First-principles data

formula  case  theory  remark  result
surface-bound NiHCl on aluminum-terminated NiAl(100)  -  rev-vdW-DF2  this method missed its lab check  formation energy relative to Ni(s) and HCl(g) -2.93 eV
pristine (1-102) facet of α-Al2O3  etch step CH3F(g) → CH3 (on 1 O) + F (on 1 Al) (CH3F breaking its C-F bond), 1.22 nm² cell  r2SCAN+rVV10  -  scissile F–C bond length in the transition structure 2.00 Å; TS imaginary frequency (lower bound) 526 1/cm